{"compound": "LiCa₄B₃N₆", "space_group": "Im3̄m", "system": "lattice parameters set to LiSr₄B₃N₆ values", "method": "r²SCAN", "remark": "without LO-TO splitting", "top zone-centre optical mode [cm-1]": 1666}
{"compound": "CsRb₂InBr₃Cl", "space_group": "Pm", "system": "(001)-plane biaxial strain: -1.6%", "method": "GGA-PBEsol", "calculated min. direct gap [eV]": 3.227}